Simulation summary

crystal  system  method  remark  log10 of the net rate per site in s⁻¹, ignoring competing reactions (150 °C)  log10 of the net rate per site in s⁻¹, ignoring competing reactions (250 °C)  log10 of the net rate per site in s⁻¹, ignoring competing reactions (350 °C)
amorphous SiO2 with 4.1 OH per nm²  reaction O-H* + HfCl4 → O-HfCl3* + HCl at a full inhibitor layer of butyl(dimethylamino)dimethylsilane (bound by SiMe2(nBu)(NMe2) + H* → SiC6H15* + C2H7N; 2.1 per nm²), 1.45 nm² cell, gas at 10 Pa  transition-state theory on ωB97M-V//r²SCAN+rVV10  not checked against measurements; an unconfirmed saddle; one patch of a glass that a learned potential made; the separated products may be too high; the slab has a lower form; with estimated vibrations  0.2  0.1  0.0